DFT results

We ran r²SCAN on YGaCu2Te4 (P2/m) and found that its density is 6.049 g cm⁻³, its mean distance to the closest neighbouring atom is 2.651 Å, its cell parameter a is 6.984 Å, its b-axis lattice constant is 4.236 Å, its unit cell dimension c is 7.414 Å and its cell angle beta (conventional cell) is 94.80 degrees.